ordered CaSe₀.₅Te₀.₅ (R3̄m, rhombohedral), (101̄0) plane strained biaxially by -3% by HSE06@PBE => theoretical smallest direct gap 3.192 eV
NaLaHf₂O₆ (Amm2, orthorhombic), starting from the Amm2 structure by DFT (PBE) => formation energy -3.3 eV per atom
HfSnSi₂O₈ (I4̄m2, tetragonal) by PW91 => theoretical smallest direct gap 2.965 eV
HfNbTi₂O₈ (Cmmm, orthorhombic) by r2SCAN meta-GGA => density of states within about 0.4 eV of the Fermi level 0.334 states/eV per atom, spin polarisation near the Fermi level 58.16 %
PtCu₂Ga₂ (R3m, rhombohedral), cell parameters taken from PtCu₂Al₂ by DFT (PBE) (remark: doubtful) => Drude plasma energy (along c) 5.131 eV
VCrH (Cm, monoclinic), (001) plane strained biaxially by +3% by PET-MAD-S 1.6 (machine-learned potential) => volume 9 Å³ per atom
VMoCo₂Si₂ (P4̄m2, tetragonal) by SevenNet-l3i5 (machine-learned potential) => formation energy -0.4 eV per atom
Al₃PAs₂ (Imm2, orthorhombic), uniaxial strain ∥ [010]: -0.5% by DFT (PBEsol) => static dielectric constant 11